Calculated properties

| Compound | Method | Remark | Dissociation energy at 0 K [eV] |
|---|---|---|---|
| gas-phase dissociation TeH(OSiMe3)⁺ → Te(OSiMe3)⁺ + H | ωB97M-V//ωB97X-D3(BJ) | not checked against measurements | 2.49 |
| gas-phase dissociation GaH(OEt)⁺ → Ga(OEt) + H⁺ | ωB97M-V//ωB97X-D3(BJ) | not checked against measurements | 7.58 |
| the gas-phase dissociation Mo(CO)2(NH3)⁺ → Mo(CO)(NH3) + CO⁺ | ωB97M-V//ωB97X-D3(BJ) | not checked against measurements; unsure, as CCSD(T) disagrees; a ground state's spin is unsure | 9.86 |
| unimolecular decomposition TeO<sub>2</sub>⁻ → O⁻ + TeO in vacuum | ωB97M-V//ωB97X-D3(BJ) | not checked against measurements; unsure, as CCSD(T) disagrees | 4.41 |